[r2SCAN] Ca₃Sc₂O₇ [I4/mmm, tetragonal], at the lattice parameters of Ba₃Sc₂O₇: average distance from each atom to its closest neighbor = 2.249 Å, mean first-shell distance at the Ca site = 2.897 Å
[HSE06+D3] C₃H₉ClSi [P2₁/m, monoclinic], shear strain of +1.8% between the [001] and [010] directions: average distance from each atom to its closest neighbor = 1.218 Å, shortest center-to-vertex distance in the H coordination polyhedron = 1.090 Å, distance from hydrogen to the furthest atom in its first coordination sphere = 1.093 Å
[PBEsol] LaTiO₃ [Imma, orthorhombic], at the lattice parameters of LaGaO₃: average distance from each atom to its closest neighbor = 2.056 Å, mean bond length between the Ti site and its 6 nearest neighbours = 1.966 Å
[r2SCAN] Sc₃TiPd₄ [I4/mmm, tetragonal], biaxially strained by +2% in the (001) plane, cell otherwise fixed: average distance from each atom to its closest neighbor = 2.837 Å, shortest center-to-vertex distance in the Pd coordination polyhedron = 2.817 Å, distance from palladium to the furthest atom in its first coordination sphere = 3.435 Å